Computed values

LaPd2As2 [I4/mmm]
functional: r2SCAN meta-GGA
E$_{f}$: -0.99 eV atom⁻¹